Computed values

formula & symmetry & method & mixing energy relative to Ba$_2$Ga$_3$Al$_4$Ge and Ba$_2$Ga$_3$Al$_4$Si in the P-4m2 structure [meV atom⁻¹] \\
\hline
ordered Ba$_2$Ga$_3$Al$_4$Si$_{0.5}$Ge$_{0.5}$ & I-42m, no. 121 & r²SCAN & -0.426 \\